First-principles data

beta-trisilicon tetranitride, Ge at the N position, lowest formation energy configuration for each q | DD-r2SCAN (remark: its two charges lie on unlike sites or axes; not checked against measurements) | (+1/-1) defect level above the top of the valence band: 3.66 eV | pressure coefficient of the energy separation from the VBM up to the (+1/-1) level: -11 meV/GPa | ∂(E_CBM − ε(+1/-1))/∂P: 26 meV/GPa
baddeleyite (zirconium(IV) oxide), complex of an O vacancy and C at the O position, lowest formation energy configuration for each q | DD-r2SCAN (remark: its two charges lie on unlike sites or axes; not checked against measurements) | (-1/-2) defect level above the top of the valence band: 5.24 eV | pressure coefficient of the energy separation from the VBM up to the (-1/-2) level: 10 meV/GPa | ∂(E_CBM − ε(-1/-2))/∂P: -8 meV/GPa
an extra Al atom in borosilicate glass with four B to 15 Si, mean over cells' lowest sites | HSE06 on r2SCAN geometries (remark: not checked against measurements; the glass is a bond-switching model) | (+3/+1) defect level above the top of the valence band: 2.35 eV | (+1/0) defect level above the top of the valence band: 4.80 eV
zinc-blende gallium monoarsenide [F-43m], Zn at an interstitial site | HSE06 hybrid DFT (remark: a lower state may be missing; spin-orbit coupling matters here, and is left out; this method missed its lab check) | (+2/+1) defect level above the top of the valence band: 0.97 eV | (+2/+1) defect level below the bottom of the conduction band: 0.39 eV | (+1/0) defect level above the top of the valence band: 1.24 eV | donor ionization energy (+1/0): 0.11 eV
γ-indium(II) selenide, Mo at an interstitial site | r2SCAN+rVV10 with HSE06 band edges (remark: a lower state may be missing; less sure for a partly filled d or f shell) | (+2/+1) defect level above the top of the valence band: 0.68 eV | (+2/+1) defect level below the bottom of the conduction band: 0.47 eV
diamond cubic elemental silicon, Er at a substitutional site | HSE06 hybrid DFT (remark: not converged with the cell's size; a charge may not be stable; not checked against measurements; 4f levels left out) | (+1/0) defect level above the top of the valence band: 0.36 eV | donor ionization energy (+1/0): 0.78 eV | acceptor ionization energy (0/-1): 0.56 eV | (0/-1) defect level below the bottom of the conduction band: 0.59 eV; vs experiment: Si (Fd-3m): defect level below the conduction band = 170 meV (for Er, donor, Er-related defect, thermal activation energy of photocurrent, junction photocurrent spectroscopy)
Ti adatom on free-standing monolayer 2H-WSe2 | HSE06 hybrid DFT (remark: a charge is only barely stable; such values missed their lab check) | (+2/+1) defect level above the top of the valence band: 0.03 eV | (+2/+1) defect level below the bottom of the conduction band: 2.05 eV | absolute (+2/+1) transition level (vacuum level = 0): -5.45 eV
N_Si in free-standing monolayer WSi2N4 | r2SCAN+rVV10 + SOC (remark: such values missed their lab check) | acceptor ionization energy (0/-1): 0.71 eV | (0/-1) defect level below the bottom of the conduction band: 1.52 eV | absolute (0/-1) transition level (vacuum level = 0): -4.51 eV
hexagonal boron nitride, H at the N position | r2SCAN+rVV10 with HSE06 band edges (remark: the host's gap may be too narrow) | (+2/0) defect level above the top of the valence band: 1.40 eV | (+2/0) defect level below the bottom of the conduction band: 4.11 eV | acceptor ionization energy (0/-1): 4.91 eV | (0/-1) defect level below the bottom of the conduction band: 0.60 eV
β-gallium sesquioxide, N at an interstitial site, total spin moment of 1 μB in the 0 charge state and 0 μB in the -1 charge state, with a metastable structure in the 0 charge state | HSE06 hybrid DFT | acceptor ionization energy (0/-1): 2.57 eV | (0/-1) defect level below the bottom of the conduction band: 1.63 eV
ferroelectric strontium bismuth tantalum oxide, Zn at the Ta position | HSE06 hybrid DFT (remark: the host's gap is unsure) | (+2/0) defect level above the top of the valence band: 0.85 eV | (+2/0) defect level below the bottom of the conduction band: 2.94 eV
W-substitutional Ir in freestanding ML 2H-WS2 | r2SCAN+rVV10 (remark: such values missed their lab check) | (+2/+1) defect level above the top of the valence band: -0.39 eV | (+2/+1) defect level below the bottom of the conduction band: 2.37 eV | absolute (+2/+1) transition level (vacuum level = 0): -6.35 eV | (+1/0) defect level above the top of the valence band: 0.53 eV | donor ionization energy (+1/0): 1.45 eV | absolute (+1/0) transition level (vacuum level = 0): -5.42 eV
an adatom of Sb on free-standing monolayer phosphorene | dielectric-dependent range-separated hybrid r2SCAN (remark: such values missed their lab check) | (+1/0) defect level above the top of the valence band: 0.95 eV | donor ionization energy (+1/0): 1.20 eV | absolute (+1/0) transition level (vacuum level = 0): -4.81 eV | acceptor ionization energy (0/-1): 1.77 eV | (0/-1) defect level below the bottom of the conduction band: 0.38 eV | absolute (0/-1) transition level (vacuum level = 0): -3.99 eV
Nb on Mo's site beside N on S's site in free-standing monolayer 2H-MoS2 | r2SCAN+rVV10 (remark: such values missed their lab check) | acceptor ionization energy (0/-1): 0.88 eV | (0/-1) defect level below the bottom of the conduction band: 0.88 eV | absolute (0/-1) transition level (vacuum level = 0): -5.28 eV | (-1/-2) defect level above the top of the valence band: 1.93 eV | (-1/-2) defect level below the bottom of the conduction band: -0.16 eV | absolute (-1/-2) transition level (vacuum level = 0): -4.23 eV
quartz-type germanium(IV) oxide, Ru at an interstitial site | r2SCAN with HSE06 band edges (remark: a lower state may be missing; less sure for a partly filled d or f shell; an unsure finite-size correction; the host's gap may be too narrow) | (+3/+2) defect level above the top of the valence band: 2.29 eV | (+3/+2) defect level below the bottom of the conduction band: 3.19 eV | (+2/+1) defect level above the top of the valence band: 3.22 eV | (+2/+1) defect level below the bottom of the conduction band: 2.26 eV
Te-substitutional Al in freestanding ML 2H-MoTe2 | dielectric-dependent range-separated hybrid r2SCAN (remark: such values missed their lab check) | (+1/0) defect level above the top of the valence band: 0.17 eV | donor ionization energy (+1/0): 1.73 eV | absolute (+1/0) transition level (vacuum level = 0): -5.23 eV | acceptor ionization energy (0/-1): 0.88 eV | (0/-1) defect level below the bottom of the conduction band: 1.02 eV | absolute (0/-1) transition level (vacuum level = 0): -4.52 eV